When the interface of ZnMgTe (18.75% Zn) with CdTe, coherently strained to (001)-oriented CdTe is calculated with HSE06 with spin–orbit coupling, the ΔEc (second layer relative to the first layer) is -0.860 eV, the ΔEv (first layer relative to the second layer) is -0.487 eV, the theoretical Eg(first layer) is 2.613 eV and the theoretical Eg(second layer) is 1.266 eV.